Compound & Case & Method & Remark & Result \\
\hline
amorphous In-Ga-Zn oxide (In:Ga:Zn = 2:1:1) & Ga atom (with a share of the trapped electrons; neighbours O at 1.84, 1.87 and 1.90 Å; nearest metal In at 2.65 Å; 1.56 Å from the defect) at an O vacancy with one H 2.6 Å away (charge -1; as H on metal; the missing O was bonded to 1 In, 1 Ga and 2 Zn; the metals nearest to the vacant site are Ga at 1.6 Å, In at 1.7 Å, Zn at 2.2 Å, Zn at 2.3 Å and Zn at 3.6 Å) & r2SCAN meta-GGA & not checked against measurements; a learned potential made the glass; metals trap two of the electrons, and in HSE06 such forms are almost never as stable as charge +1; without the cell's charged background, about 0.2 eV higher per unit of positive charge; with the core hole its sign may differ & initial-state Ga 1s core-level binding energy shift relative to the Ga average in the defect-free film 0.00 eV; initial-state chemical shift of the Ga 1s XPS binding energy from the same atom's defect-free value 0.07 eV \\
F_O defect in a-In-Zn-O (In/Zn = 1/3) & mean across sites, E_F at CBM, reservoirs ½F2 and ½O2 & HISS & a learned potential made the glass; not checked against measurements; some sites trap no further electrons & formation energy at charge +1 -0.92 eV \\